Computed values

Within PBEsol + Boltzmann transport with a constant mean free path, MgNiGe (magnesium nickel germanide) (Pnma, No. 62) (at the r2SCAN equilibrium geometry, lattice constants ordered b < a < c) (remark: not checked against measurements) is found to have an orbital contribution to the transverse MR ratio (3-axis avg., B·λ = 100 T·nm) of 1.8 %, an orbital contribution to the transverse MR ratio (3-axis avg., B·λ = 1000 T·nm) of 41 %, a longitudinal orbital MR (three-axis average, field × mean free path = 100 T nm) of 1.0 % and a longitudinal orbital MR (three-axis average, field × mean free path = 1000 T nm) of 17 %.
Li2PdAl (F-43m) (r2SCAN structure) was studied in r2SCAN+SOC + Boltzmann transport with a constant mean free path (remark: not checked against measurements), where its orbital contribution to the transverse MR ratio (3-axis avg., B·λ = 100 T·nm) equals 0.42 %, its orbital contribution to the transverse MR ratio (3-axis avg., B·λ = 1000 T·nm) equals 18 %, its longitudinal orbital MR (three-axis average, field × mean free path = 100 T nm) equals 0.17 % and its longitudinal orbital MR (three-axis average, field × mean free path = 1000 T nm) equals 6.1 %.
the La-Ru-Pb compound La5RuPb3 (P63/mcm, No. 193) (structure optimized with r2SCAN) was studied in HSE06 + Boltzmann transport with a constant mean free path (remark: not checked against measurements), where its orbital contribution to the transverse MR ratio (3-axis avg., B·λ = 100 T·nm) equals 4.0 %, its orbital contribution to the transverse MR ratio (3-axis avg., B·λ = 1000 T·nm) equals 110 %, its longitudinal orbital MR (three-axis average, field × mean free path = 100 T nm) equals 2.3 % and its longitudinal orbital MR (three-axis average, field × mean free path = 1000 T nm) equals 38 %.
LaPd2Si2 (lanthanum palladium silicide) (I4/mmm, No. 139) (structure optimized with r2SCAN) was studied in PBEsol + Boltzmann transport with a constant mean free path (remark: not checked against measurements), where its orbital contribution to the transverse MR ratio (3-axis avg., B·λ = 100 T·nm) equals 0.78 %, its orbital contribution to the transverse MR ratio (3-axis avg., B·λ = 1000 T·nm) equals 21 %, its longitudinal orbital MR (three-axis average, field × mean free path = 100 T nm) equals 0.25 % and its longitudinal orbital MR (three-axis average, field × mean free path = 1000 T nm) equals 9.6 %.
LiIrB (lithium iridium boride) (Fddd, No. 70) (r2SCAN-optimized geometry with lattice parameters a < b < c) was studied in LAK + Boltzmann transport with a constant mean free path (remark: not checked against measurements), where its orbital contribution to the transverse MR ratio (3-axis avg., B·λ = 100 T·nm) equals 1.3 %, its orbital contribution to the transverse MR ratio (3-axis avg., B·λ = 1000 T·nm) equals 54 %, its longitudinal orbital MR (three-axis average, field × mean free path = 100 T nm) equals 0.44 % and its longitudinal orbital MR (three-axis average, field × mean free path = 1000 T nm) equals 8.1 %.
Ca7Tl3N2 (Cmmm) (r2SCAN structure, axes c < a < b) was studied in PBEsol + Boltzmann transport with a constant mean free path (remark: not checked against measurements), where its orbital contribution to the transverse MR ratio (3-axis avg., B·λ = 100 T·nm) equals 2.8 %, its orbital contribution to the transverse MR ratio (3-axis avg., B·λ = 1000 T·nm) equals 50 %, its longitudinal orbital MR (three-axis average, field × mean free path = 100 T nm) equals 0.74 % and its longitudinal orbital MR (three-axis average, field × mean free path = 1000 T nm) equals 7.9 %.
Within LAK + Boltzmann transport with a constant mean free path, yttrium tetraboride (YB4) (P4/mbm, No. 127) (structure optimized with r2SCAN) (remark: not checked against measurements) is found to have an orbital contribution to the transverse MR ratio (3-axis avg., B·λ = 100 T·nm) of 3.8 %, an orbital contribution to the transverse MR ratio (3-axis avg., B·λ = 1000 T·nm) of 110 %, a longitudinal orbital MR (three-axis average, field × mean free path = 100 T nm) of 1.7 % and a longitudinal orbital MR (three-axis average, field × mean free path = 1000 T nm) of 24 %.
Within r2SCAN+SOC + Boltzmann transport with a constant mean free path, sodium thallide (NaTl) (Cmcm, No. 63) (r2SCAN-relaxed structure, c < b < a) (remark: not checked against measurements) is found to have an orbital contribution to the transverse MR ratio (3-axis avg., B·λ = 100 T·nm) of 3.2 %, an orbital contribution to the transverse MR ratio (3-axis avg., B·λ = 1000 T·nm) of 78 %, a longitudinal orbital MR (three-axis average, field × mean free path = 100 T nm) of 0.91 % and a longitudinal orbital MR (three-axis average, field × mean free path = 1000 T nm) of 18 %.